Simulation summary

| crystal | symmetry | case | method | result |
|---|---|---|---|---|
| monoclinic Al1 O4 W1 | C2/m, #12 | - | r²SCAN+D3(BJ) | calculated maximum gap around the Fermi energy 1.412 eV; calculated ε(lowest unoccupied) − ε(highest occupied) 1.412 eV |
| tetragonal I1 N3 Rb2 | P4/mbm, #127 | substitutional germanium on the nitrogen site (5-fold site), 1 in 12 | SevenNet-0 (machine-learned potential) | substitution energy E_sub 1.89 eV |